Simulation summary

At the DFT-PBEsol level, Ti₆PtAs₂ [P6̄2m, #189] shows an electronic DOS in a window of about ±0.2 eV centered on the Fermi energy of 0.754 states/eV per atom, a G_Hill of 78.45 GPa, a VRH-averaged elastic modulus E of 201.2 GPa, a single-crystal elastic constant C11 of 262.0 GPa, a single-crystal elastic constant C12 of 114.1 GPa and a single-crystal elastic constant C13 of 108.8 GPa. At the DFT-r2SCAN level, aluminium diboride [P6/mmm, #191] (+2.4% uniaxial strain along [11-20], other dimensions held) shows an electronic DOS in a window of about ±0.2 eV centered on the Fermi energy of 0.116 states/eV per atom, an elastic strain energy of 9.112 meV per atom and a uniaxial normal stress (compression negative) of 13.80 GPa. At the WC level, RhIn₂ [Fm3̄m, #225] (remark: doubtful) shows an electronic DOS in a window of about ±0.2 eV centered on the Fermi energy of 0.525 states/eV per atom. At the r2SCAN+SOC level, TaMo₄ [I4/m, #87] (+3.6% biaxial strain in the (001) plane, other dimensions held) shows an electronic DOS in a window of about ±0.2 eV centered on the Fermi energy of 0.476 states/eV per atom, an elastic strain energy of 73.42 meV per atom and a mean in-plane normal stress in the tension-positive convention of 18.77 GPa. According to WC, Pd₂AgZn [Fm3̄m, #225] (at 16 GPa) has an electronic DOS in a window of about ±0.2 eV centered on the Fermi energy of 0.171 states/eV per atom and a mean Fermi speed of 10.24 10⁵ m/s. According to HSE03, Ag₄Zn₂Ge [Cmmm, #65] has an electronic DOS in a window of about ±0.2 eV centered on the Fermi energy of 0.166 states/eV per atom. According to DFT-r2SCAN, Ti₃Te [Cmcm, #63] has an electronic DOS in a window of about ±0.2 eV centered on the Fermi energy of 0.804 states/eV per atom. At the DFT (LDA) level, Zr₈MgAl [P4/m, #83] shows an electronic DOS in a window of about ±0.2 eV centered on the Fermi energy of 1.056 states/eV per atom.